{"compound": "CaThBr6", "space_group": "Pmma", "system": "2D slab, 1 layer", "method": "r2SCAN+D3(BJ)", "remark": "doubtful: a label or description may not fit the structure that was computed", "calculated energy band gap [eV]": 2.61}
{"compound": "ordered Cs0.5Li0.5I", "space_group": "P4/nmm", "method": "HSE06", "calculated energy band gap [eV]": 4.45}
{"compound": "ZrRhAs", "space_group": "Pnma", "method": "HSE06", "remark": "doubtful", "calculated energy band gap [eV]": 0.22}
{"compound": "ordered Al0.25Ga0.75As0.25Sb0.75", "space_group": "Cm", "method": "LDA", "calculated energy band gap [eV]": 0.00}
{"compound": "VIr5", "space_group": "Cmmm", "system": "(010) surface, 11.4 Å film", "method": "vdW-DF2", "calculated energy band gap [eV]": 0.00}
{"compound": "SnGeSSe", "space_group": "P21/m", "system": "sheet, 1 layer", "method": "r2SCAN+rVV10", "calculated energy band gap [eV]": 1.17}
{"compound": "Sr3BeN2O", "space_group": "P4/mmm", "system": "(110) surface, 5.3 Å film", "method": "r2SCAN", "calculated energy band gap [eV]": 1.14}
{"compound": "BaYIn2", "space_group": "P4/mmm", "method": "GAM", "calculated energy band gap [eV]": 0.00}